At the r²SCAN level, In3Nb6C4 in P-6m2 shows a Young's modulus E of 263 GPa.
At the r²SCAN level, Ga2IrNi in P4/mmm shows a density of 12.36 g/cm³, an energy above the convex hull of competing phases of 95 meV/atom, an E_coh of 4.71 eV/atom and a total DOS at the Fermi energy of 0.51 per eV per atom.